Calculated properties

AlC3NH8Cl2 in P-1 was studied in r2SCAN+rVV10 shifted to the HSE06 gap, where its absorption threshold for vertical transitions at α = 1 μm⁻¹ equals 7.33 eV, its theoretical blueshift of the absorption onset from the bandgap equals 0.33 eV, its absorption threshold for vertical transitions at α = 10 μm⁻¹ equals 7.90 eV, its direct-transition absorption coefficient α(589 nm) equals 0.00 per μm and its ideal solar cell efficiency η (thickness L = 0.5 μm, direct absorption) equals 0.0 %. dicesium tetramolybdate (Cs₂Mo₄O₁₃) in P1̄, no. 2 was studied in r2SCAN shifted to the HSE06 gap, where its absorption threshold for vertical transitions at α = 1 μm⁻¹ equals 4.63 eV, its theoretical blueshift of the absorption onset from the bandgap equals 0.02 eV, its absorption threshold for vertical transitions at α = 10 μm⁻¹ equals 4.98 eV, its direct-transition absorption coefficient α(589 nm) equals 0.00 per μm and its ideal solar cell efficiency η (thickness L = 0.5 μm, direct absorption) equals 0.0 %. C₁₃H₁₁N₃O₂ in P1̄, no. 2 was studied in r2SCAN+rVV10 shifted to the HSE06 gap, where its absorption threshold for vertical transitions at α = 1 μm⁻¹ equals 2.97 eV, its theoretical blueshift of the absorption onset from the bandgap equals 0.16 eV, its absorption threshold for vertical transitions at α = 10 μm⁻¹ equals 3.02 eV, its direct-transition absorption coefficient α(589 nm) equals 0.00 per μm and its ideal solar cell efficiency η (thickness L = 0.5 μm, direct absorption) equals 4.7 %. RbCu₂(SO₄)₂(OH)·H₂O in Cm, no. 8 was studied in r2SCAN shifted to the HSE06 gap, where its absorption threshold for vertical transitions at α = 1 μm⁻¹ equals 4.14 eV, its theoretical blueshift of the absorption onset from the bandgap equals 0.01 eV, its absorption threshold for vertical transitions at α = 10 μm⁻¹ equals 4.18 eV, its direct-transition absorption coefficient α(589 nm) equals 0.00 per μm and its ideal solar cell efficiency η (thickness L = 0.5 μm, direct absorption) equals 0.0 %. 6H-cadmium diiodide in P3̄m1, no. 164 was studied in r2SCAN+rVV10 shifted to the HSE06 gap, where its absorption threshold for vertical transitions at α = 1 μm⁻¹ equals 3.60 eV, its theoretical blueshift of the absorption onset from the bandgap equals 0.45 eV, its absorption threshold for vertical transitions at α = 10 μm⁻¹ equals 4.05 eV, its direct-transition absorption coefficient α(589 nm) equals 0.00 per μm and its ideal solar cell efficiency η (thickness L = 0.5 μm, direct absorption) equals 1.0 %. Within r2SCAN+rVV10 shifted to the HSE06 gap, C11H8IN3O2 in P-1 is found to have an absorption threshold for vertical transitions at α = 1 μm⁻¹ of 3.47 eV, a theoretical blueshift of the absorption onset from the bandgap of 0.02 eV, an absorption threshold for vertical transitions at α = 10 μm⁻¹ of 3.63 eV, a direct-transition absorption coefficient α(589 nm) of 0.00 per μm and an ideal solar cell efficiency η (thickness L = 0.5 μm, direct absorption) of 1.2 %. CdCl₂OPb in P2₁/c, no. 14 was studied in r2SCAN shifted to the HSE06 gap, where its absorption threshold for vertical transitions at α = 1 μm⁻¹ equals 4.62 eV, its theoretical blueshift of the absorption onset from the bandgap equals 0.26 eV, its absorption threshold for vertical transitions at α = 10 μm⁻¹ equals 4.78 eV, its direct-transition absorption coefficient α(589 nm) equals 0.00 per μm and its ideal solar cell efficiency η (thickness L = 0.5 μm, direct absorption) equals 0.0 %. SrNb2O6 in Pbam was studied in r2SCAN shifted to the HSE06 gap, where its absorption threshold for vertical transitions at α = 1 μm⁻¹ equals 4.80 eV, its theoretical blueshift of the absorption onset from the bandgap equals 0.68 eV, its absorption threshold for vertical transitions at α = 10 μm⁻¹ equals 5.06 eV, its direct-transition absorption coefficient α(589 nm) equals 0.00 per μm and its ideal solar cell efficiency η (thickness L = 0.5 μm, direct absorption) equals 0.0 %. Within r2SCAN shifted to the HSE06 gap, Na2HBO2 in Cmcm is found to have an absorption threshold for vertical transitions at α = 1 μm⁻¹ of 6.25 eV, a theoretical blueshift of the absorption onset from the bandgap of 0.07 eV, an absorption threshold for vertical transitions at α = 10 μm⁻¹ of 6.43 eV, a direct-transition absorption coefficient α(589 nm) of 0.00 per μm and an ideal solar cell efficiency η (thickness L = 0.5 μm, direct absorption) of 0.0 %. Br₆Cd₂Ge in P3̄1m, no. 162 was studied in r2SCAN+rVV10 shifted to the HSE06 gap, where its absorption threshold for vertical transitions at α = 1 μm⁻¹ equals 3.97 eV, its theoretical blueshift of the absorption onset from the bandgap equals 0.68 eV, its absorption threshold for vertical transitions at α = 10 μm⁻¹ equals 4.12 eV, its direct-transition absorption coefficient α(589 nm) equals 0.00 per μm and its ideal solar cell efficiency η (thickness L = 0.5 μm, direct absorption) equals 0.1 %. Within r2SCAN shifted to the HSE06 gap, BaO₁₀Sc₂Si₃ in P2₁/m, no. 11 is found to have an absorption threshold for vertical transitions at α = 1 μm⁻¹ of 6.91 eV, a theoretical blueshift of the absorption onset from the bandgap of 0.07 eV, an absorption threshold for vertical transitions at α = 10 μm⁻¹ of 6.96 eV, a direct-transition absorption coefficient α(589 nm) of 0.00 per μm and an ideal solar cell efficiency η (thickness L = 0.5 μm, direct absorption) of 0.0 %. Within r2SCAN shifted to the HSE06 gap+SOC, AtBr₄Na₅ in C2/m, no. 12 is found to have an absorption threshold for vertical transitions at α = 1 μm⁻¹ of 3.68 eV, a theoretical blueshift of the absorption onset from the bandgap of 0.33 eV, an absorption threshold for vertical transitions at α = 10 μm⁻¹ of 5.40 eV, a direct-transition absorption coefficient α(589 nm) of 0.00 per μm and an ideal solar cell efficiency η (thickness L = 0.5 μm, direct absorption) of 1.1 %. Ca3Sn2O7 in Cmc21 was studied in r2SCAN shifted to the HSE06 gap, where its absorption threshold for vertical transitions at α = 1 μm⁻¹ equals 4.65 eV, its theoretical blueshift of the absorption onset from the bandgap equals 0.20 eV, its absorption threshold for vertical transitions at α = 10 μm⁻¹ equals 5.15 eV, its direct-transition absorption coefficient α(589 nm) equals 0.00 per μm and its ideal solar cell efficiency η (thickness L = 0.5 μm, direct absorption) equals 0.0 %. GeO₆RhSb in P3̄1c, no. 163 was studied in r2SCAN shifted to the HSE06 gap, where its absorption threshold for vertical transitions at α = 1 μm⁻¹ equals 2.95 eV, its theoretical blueshift of the absorption onset from the bandgap equals 0.14 eV, its absorption threshold for vertical transitions at α = 10 μm⁻¹ equals 3.66 eV, its direct-transition absorption coefficient α(589 nm) equals 0.00 per μm and its ideal solar cell efficiency η (thickness L = 0.5 μm, direct absorption) equals 4.9 %. C₁₄H₁₆CdN₁₀O₈ in P1̄, no. 2 was studied in r2SCAN+rVV10 shifted to the HSE06 gap, where its absorption threshold for vertical transitions at α = 1 μm⁻¹ equals 4.21 eV, its theoretical blueshift of the absorption onset from the bandgap equals 0.21 eV, its absorption threshold for vertical transitions at α = 10 μm⁻¹ equals 4.22 eV, its direct-transition absorption coefficient α(589 nm) equals 0.00 per μm and its ideal solar cell efficiency η (thickness L = 0.5 μm, direct absorption) equals 0.0 %. AgF₅Se in Pnma, no. 62 was studied in r2SCAN+rVV10 shifted to the HSE06 gap, where its absorption threshold for vertical transitions at α = 1 μm⁻¹ equals 5.48 eV, its theoretical blueshift of the absorption onset from the bandgap equals 0.23 eV, its absorption threshold for vertical transitions at α = 10 μm⁻¹ equals 6.39 eV, its direct-transition absorption coefficient α(589 nm) equals 0.00 per μm and its ideal solar cell efficiency η (thickness L = 0.5 μm, direct absorption) equals 0.0 %. Within r2SCAN shifted to the HSE06 gap, Ho₂LiO₄Rb in Cmcm, no. 63 (remark: 4f levels left out) is found to have an absorption threshold for vertical transitions at α = 1 μm⁻¹ of 5.65 eV, a theoretical blueshift of the absorption onset from the bandgap of 0.50 eV, an absorption threshold for vertical transitions at α = 10 μm⁻¹ of 6.10 eV, a direct-transition absorption coefficient α(589 nm) of 0.00 per μm and an ideal solar cell efficiency η (thickness L = 0.5 μm, direct absorption) of 0.0 %. C13H17BrClNO2 in P21 was studied in r2SCAN+rVV10 shifted to the HSE06 gap, where its absorption threshold for vertical transitions at α = 1 μm⁻¹ equals 5.57 eV, its theoretical blueshift of the absorption onset from the bandgap equals 0.05 eV, its absorption threshold for vertical transitions at α = 10 μm⁻¹ equals 5.59 eV, its direct-transition absorption coefficient α(589 nm) equals 0.00 per μm and its ideal solar cell efficiency η (thickness L = 0.5 μm, direct absorption) equals 0.0 %. Cs3PrSm2Se6 in C2/m was studied in r2SCAN+rVV10 shifted to the HSE06 gap (remark: 4f levels left out), where its absorption threshold for vertical transitions at α = 1 μm⁻¹ equals 3.13 eV, its theoretical blueshift of the absorption onset from the bandgap equals 0.57 eV, its absorption threshold for vertical transitions at α = 10 μm⁻¹ equals 3.24 eV, its direct-transition absorption coefficient α(589 nm) equals 0.00 per μm and its ideal solar cell efficiency η (thickness L = 0.5 μm, direct absorption) equals 2.7 %. Within r2SCAN shifted to the HSE06 gap, K₃O₈Ta₂Y in P3̄m1, no. 164 is found to have an absorption threshold for vertical transitions at α = 1 μm⁻¹ of 6.15 eV, a theoretical blueshift of the absorption onset from the bandgap of 0.29 eV, an absorption threshold for vertical transitions at α = 10 μm⁻¹ of 6.70 eV, a direct-transition absorption coefficient α(589 nm) of 0.00 per μm and an ideal solar cell efficiency η (thickness L = 0.5 μm, direct absorption) of 0.0 %. Within r2SCAN shifted to the HSE06 gap, corundum-type Mg4Ta2O9 in P-3c1 is found to have an absorption threshold for vertical transitions at α = 1 μm⁻¹ of 6.01 eV, a theoretical blueshift of the absorption onset from the bandgap of 0.03 eV, an absorption threshold for vertical transitions at α = 10 μm⁻¹ of 6.68 eV, a direct-transition absorption coefficient α(589 nm) of 0.00 per μm and an ideal solar cell efficiency η (thickness L = 0.5 μm, direct absorption) of 0.0 %. BiO₃Sb in C2/c, no. 15 was studied in r2SCAN shifted to the HSE06 gap, where its absorption threshold for vertical transitions at α = 1 μm⁻¹ equals 3.46 eV, its theoretical blueshift of the absorption onset from the bandgap equals 0.39 eV, its absorption threshold for vertical transitions at α = 10 μm⁻¹ equals 3.70 eV, its direct-transition absorption coefficient α(589 nm) equals 0.00 per μm and its ideal solar cell efficiency η (thickness L = 0.5 μm, direct absorption) equals 1.4 %. Within r2SCAN+rVV10 shifted to the HSE06 gap, Na2NpCl5 in Cmcm is found to have an absorption threshold for vertical transitions at α = 1 μm⁻¹ of 3.84 eV, a theoretical blueshift of the absorption onset from the bandgap of 0.07 eV, an absorption threshold for vertical transitions at α = 10 μm⁻¹ of 5.23 eV, a direct-transition absorption coefficient α(589 nm) of 0.00 per μm and an ideal solar cell efficiency η (thickness L = 0.5 μm, direct absorption) of 0.2 %. Within r2SCAN+U shifted to the HSE06 gap, BaLa2Fe2O7 in I4/mmm is found to have an absorption threshold for vertical transitions at α = 1 μm⁻¹ of 3.91 eV, a theoretical blueshift of the absorption onset from the bandgap of 0.19 eV, an absorption threshold for vertical transitions at α = 10 μm⁻¹ of 4.04 eV, a direct-transition absorption coefficient α(589 nm) of 0.00 per μm and an ideal solar cell efficiency η (thickness L = 0.5 μm, direct absorption) of 0.1 %. Within r2SCAN+rVV10 shifted to the HSE06 gap, AtCl₂Fr in R3̄m, no. 166 is found to have an absorption threshold for vertical transitions at α = 1 μm⁻¹ of 3.44 eV, a theoretical blueshift of the absorption onset from the bandgap of 0.42 eV, an absorption threshold for vertical transitions at α = 10 μm⁻¹ of 5.23 eV, a direct-transition absorption coefficient α(589 nm) of 0.00 per μm and an ideal solar cell efficiency η (thickness L = 0.5 μm, direct absorption) of 1.3 %. Within r2SCAN+U shifted to the HSE06 gap, Co₂CuF₈Sr in Cmmm, no. 65 is found to have an absorption threshold for vertical transitions at α = 1 μm⁻¹ of 3.73 eV, a theoretical blueshift of the absorption onset from the bandgap of 0.33 eV, an absorption threshold for vertical transitions at α = 10 μm⁻¹ of 4.76 eV, a direct-transition absorption coefficient α(589 nm) of 0.00 per μm and an ideal solar cell efficiency η (thickness L = 0.5 μm, direct absorption) of 0.4 %. BaMn3(CO3)4 in R32 was studied in r2SCAN+U shifted to the HSE06 gap, where its absorption threshold for vertical transitions at α = 1 μm⁻¹ equals 5.41 eV, its theoretical blueshift of the absorption onset from the bandgap equals 0.12 eV, its absorption threshold for vertical transitions at α = 10 μm⁻¹ equals 6.01 eV, its direct-transition absorption coefficient α(589 nm) equals 0.00 per μm and its ideal solar cell efficiency η (thickness L = 0.5 μm, direct absorption) equals 0.0 %. RaMn(CO3)F2 in P63/m was studied in r2SCAN+U shifted to the HSE06 gap, where its absorption threshold for vertical transitions at α = 1 μm⁻¹ equals 6.03 eV, its theoretical blueshift of the absorption onset from the bandgap equals 0.55 eV, its absorption threshold for vertical transitions at α = 10 μm⁻¹ equals 7.24 eV, its direct-transition absorption coefficient α(589 nm) equals 0.00 per μm and its ideal solar cell efficiency η (thickness L = 0.5 μm, direct absorption) equals 0.0 %. Within r2SCAN+rVV10 shifted to the HSE06 gap, C₁₆H₂₀N₂ in P2₁/c, no. 14 is found to have an absorption threshold for vertical transitions at α = 1 μm⁻¹ of 3.78 eV, a theoretical blueshift of the absorption onset from the bandgap of 0.01 eV, an absorption threshold for vertical transitions at α = 10 μm⁻¹ of 4.02 eV, a direct-transition absorption coefficient α(589 nm) of 0.00 per μm and an ideal solar cell efficiency η (thickness L = 0.5 μm, direct absorption) of 0.3 %. Within r2SCAN+rVV10 shifted to the HSE06 gap, GeHgNa₂S₄ in I4̄, no. 82 is found to have an absorption threshold for vertical transitions at α = 1 μm⁻¹ of 3.03 eV, a theoretical blueshift of the absorption onset from the bandgap of 0.08 eV, an absorption threshold for vertical transitions at α = 10 μm⁻¹ of 3.77 eV, a direct-transition absorption coefficient α(589 nm) of 0.00 per μm and an ideal solar cell efficiency η (thickness L = 0.5 μm, direct absorption) of 4.2 %. C6H24F6N2O2Sn in C2/m was studied in r2SCAN+rVV10 shifted to the HSE06 gap, where its absorption threshold for vertical transitions at α = 1 μm⁻¹ equals 7.53 eV, its theoretical blueshift of the absorption onset from the bandgap equals 0.35 eV, its absorption threshold for vertical transitions at α = 10 μm⁻¹ equals 8.58 eV, its direct-transition absorption coefficient α(589 nm) equals 0.00 per μm and its ideal solar cell efficiency η (thickness L = 0.5 μm, direct absorption) equals 0.0 %. Within r2SCAN shifted to the HSE06 gap, Ba₂Cu₂La₂O₁₁Ti₂ in P4/mmm, no. 123 is found to have an absorption threshold for vertical transitions at α = 1 μm⁻¹ of 3.28 eV, a theoretical blueshift of the absorption onset from the bandgap of 0.62 eV, an absorption threshold for vertical transitions at α = 10 μm⁻¹ of 3.35 eV, a direct-transition absorption coefficient α(589 nm) of 0.00 per μm and an ideal solar cell efficiency η (thickness L = 0.5 μm, direct absorption) of 1.8 %.